zinc-blende cadmium telluride (F-43m), lead-on-cadmium substitution, charge +2, atom: Cd with 4 Te at 2.81 to 2.93 Å, 4.7 Å from the defect | PBEsol ΔSCF on r2SCAN geometries (remark: such values missed their lab check, which had only other elements; less sure, as charge may have moved towards the hole) | EB(Cd 3d) − EB(Cd 3d, perfect crystal): 0.50 eV